Within SOGGA11, LiCd3Ta2Pd18 [I4mm, tetragonal] is found to have a density of states within about 0.4 eV of the Fermi level of 0.740 states/eV per atom.
Within LDA, Cr11Si5 [Pm-3m] is found to have a density of states within about 0.4 eV of the Fermi level of 1.232 states/eV per atom, a spin polarisation near the Fermi level of -12.81 % and a largest spin moment on one atom of 0.785 μB.